Calculated properties

Task: estimate the PBEsol result for In6P3AsSb2 (P3m1, no. 156).
Answer: R at 589 nm 39.68 %, RI at 589 nm 3.884, extinction coefficient at 589 nm 1.379, RI at 193 nm 0.889 and extinction coefficient at 193 nm 2.246

Q: What does PBEsol give for Nb4GaC2P (P-6m2) (at 3 GPa)?
A: The R at 589 nm is 50.47 %, the RI at 589 nm is 3.905, the extinction coefficient at 589 nm is 2.734, the RI at 193 nm is 2.240 and the extinction coefficient at 193 nm is 2.494.

Task: estimate the mBEEF result for ordered Sn0.5Si0.5C3 (Amm2, no. 38) (remark: doubtful: the k-mesh, or the interpolation on it, may be too coarse).
Answer: R at 589 nm 16.14 %, RI at 589 nm 1.524 and extinction coefficient at 589 nm 0.948

Task: estimate the r²SCAN result for AlB2-type TaB2 (P6/mmm) (+3% biaxial strain in the (10-10) plane, other dimensions held).
Answer: R at 589 nm 70.63 %, RI at 589 nm 2.041, extinction coefficient at 589 nm 4.307, RI at 193 nm 2.219 and extinction coefficient at 193 nm 2.010

Task: estimate the PBEsol result for LaIrSbO6 (P312) (-1.5% biaxial strain in the (0001) plane).
Answer: R at 589 nm 18.62 %, RI at 589 nm 2.508, extinction coefficient at 589 nm 0.145, RI at 193 nm 2.419 and extinction coefficient at 193 nm 1.503

Q: What does HSE06 give for ZnO (P3m1) (-1.2% uniaxial strain along [11-20])?
A: The R at 589 nm is 11.86 %, the RI at 589 nm is 2.050, the extinction coefficient at 589 nm is 0.000, the RI at 193 nm is 1.887 and the extinction coefficient at 193 nm is 0.332.
Experiment gives unstrained ZnO (P63mc) a refractive index of 2.01 (average index).

Q: What does LDA give for BaAu2Al2 (P4/nmm, no. 129) (pressure: 0.5 GPa)?
A: The R at 589 nm is 66.28 %, the RI at 589 nm is 1.872, the extinction coefficient at 589 nm is 3.736, the RI at 193 nm is 0.947 and the extinction coefficient at 193 nm is 1.640.

Task: estimate the r²SCAN result for simple cubic BaBiO3 (pressure: 2 GPa).
Answer: R at 589 nm 0.943 %, RI at 589 nm 1.195, extinction coefficient at 589 nm 0.087, RI at 193 nm 2.308 and extinction coefficient at 193 nm 0.861

Q: What does LDA give for InLaPd2 (R-3m)?
A: The R at 589 nm is 44.87 %, the RI at 589 nm is 2.135, the extinction coefficient at 589 nm is 2.380, the RI at 193 nm is 1.387 and the extinction coefficient at 193 nm is 1.579.

Q: What does r²SCAN give for FePd2Ni5 (I4/mmm) (at 1.5 GPa)?
A: The R at 589 nm is 72.89 %, the RI at 589 nm is 2.200, the extinction coefficient at 589 nm is 4.713, the RI at 193 nm is 1.101 and the extinction coefficient at 193 nm is 1.853.

Task: estimate the r²SCAN result for ZrAgGe (P4/nmm, no. 129) (in the ZrCuGe lattice).
Answer: R at 589 nm 49.23 %, RI at 589 nm 3.597, extinction coefficient at 589 nm 2.685, RI at 193 nm 1.930 and extinction coefficient at 193 nm 1.739

Task: estimate the PBEsol result for β-HgS (F-43m, no. 216).
Answer: R at 589 nm 30.11 %, RI at 589 nm 3.151, extinction coefficient at 589 nm 0.896, RI at 193 nm 2.087 and extinction coefficient at 193 nm 1.239
Measurements on it find a refractive index of 3.37 (at 589 nm, 4-coordinate polymorph).